Computed values

Q: What does HSEsol give for FrCdCl3 (Pm-3m)?
A: The calculated max. energy gap near E_F is 2.916 eV and the calculated HOMO-LUMO energy gap ΔE_HL is 2.916 eV.

Task: estimate the DFT-r2SCAN result for B substituting for Ge in In2Ge2O7 (Fd-3m) (1 in 8).
Answer: calculated max. energy gap near E_F 1.285 eV and calculated HOMO-LUMO energy gap ΔE_HL 0.078 eV
In experiments on undoped In2Ge2O7 (C2/m), the band gap is 4.43 eV.